First-principles data

Task: estimate the HSE06 result for a Sb dopant on a Sn site (Sb_Sn) in SnGeSi₂O₈ in P2/m, No. 10 (1 in every 4 substituted).
Answer: theoretical largest spacing between adjacent energy levels near the Fermi level 3.416 eV and theoretical occupied-unoccupied gap 0.000 eV

Task: estimate the GW (G₀W₀@r2SCAN) result for a neutral Fe vacancy (V_Fe) in FeSeS in P2₁/c, No. 14 (periodic cell with 24 atoms).
Answer: theoretical largest spacing between adjacent energy levels near the Fermi level 0.736 eV

Task: estimate the TM result for Zn₆AgTi₇O₂₁ in R3, No. 146 (distant dopant pair).
Answer: theoretical largest spacing between adjacent energy levels near the Fermi level 1.969 eV and theoretical occupied-unoccupied gap 0.317 eV

Task: estimate the HSE06 result for A-type Y2O3 in P-3m1.
Answer: theoretical largest spacing between adjacent energy levels near the Fermi level 5.789 eV and theoretical occupied-unoccupied gap 5.789 eV
Experiment gives Y2O3 (Ia-3) a band gap of 5.6 eV (approximate value).